SnInRh4Ba2 (P-3m1) was studied in r²SCAN, where its electronic density of states N(E_F) with SO coupling equals 0.42 per eV per atom.

Sn2Ir3Hf2 (R3m) was studied in r²SCAN, where its electronic density of states N(E_F) with SO coupling equals 0.56 per eV per atom.

BiPt6Pd5 (Immm) was studied in r²SCAN, where its electronic density of states N(E_F) with SO coupling equals 1.27 per eV per atom.

Within r²SCAN, VPt6Sb (P4/mmm) is found to have an electronic density of states N(E_F) with SO coupling of 0.67 per eV per atom.

Within r²SCAN, ZnPt3Sr2Ge4 (P-4m2) is found to have an electronic density of states N(E_F) with SO coupling of 0.39 per eV per atom.

WHoC2 (Pnma) was studied in r²SCAN, where its electronic density of states N(E_F) with SO coupling equals 0.28 per eV per atom.

ZnAuMn (I4mm) was studied in r²SCAN, where its electronic density of states N(E_F) with SO coupling equals 0.23 per eV per atom.

ordered Hf0.5Zr1.5CSe (P3m1) was studied in r²SCAN, where its electronic density of states N(E_F) with SO coupling equals 0.17 per eV per atom.